DFT results

r2SCAN+rVV10 run on bare anatase TiO2(001), etch step *OH + *OH → *O + H2O(g) (H2O forming from OH and a neighbouring OH; once the site has reacted with 2 HF), 1.28 nm² supercell (remark: the reference surface relaxed to a lower form; the saddle covers only a later part of the step; the surface is metastable, as it has a lower form) finished: O-H distance at the transition state (a bond that the reaction forms) = 1.28 Å, O-H distance at the transition state (a bond that the reaction breaks) = 1.14 Å, O-Ti distance at the transition state (a bond that the reaction breaks, shorter of two) = 1.97 Å, O-Ti distance at the transition state (a bond that the reaction breaks, longer of two) = 5.91 Å, lower bound on the transition state's imaginary frequency = 892 cm-1